Computed values

compound & system & method & remark & s-projected atomic spin population (PAW sphere) [electrons] & n$_p$↑ − n$_p$↓ within the atomic PAW sphere [electrons] & d-orbital spin population in the atom's PAW sphere [electrons] \\
\hline
amorphous InGaZnO4 (cooled at 3 K/ps) & In atom (neighbours O at 2.08, 2.11, 2.11, 2.16, 2.23 and 2.35 Å; nearest metal In at 3.20 Å; 3.78 Å from the defect) at an O vacancy holding one H (charge 0; as H on metal; the missing O was bonded to 1 In and 2 Ga; nearest metals Ga at 1.8 Å, Ga at 2.2 Å, In at 2.4 Å, In at 3.2 Å and In at 3.7 Å) & r2SCAN & a learned potential made the glass; it may ionize in a larger cell; this form is never the stable one in HSE06 & 0.003 & 0.001 & 0.000 \\